Computed values

According to r2SCAN+rVV10, anatase TiO2 (101) (bulk I41/amd, free-standing slab, 6 cation layers) (unpassivated) (remark: not checked against measurements) has a surface stress component parallel to the 3.77 Å lattice vector (positive = tensile) of 2.34 N/m, a surface stress perpendicular to the 3.77 Å cell edge (tensile positive) of 0.47 N/m and an abs. shear surface stress (along the 3.77 Å cell axis) of 0.00 N/m.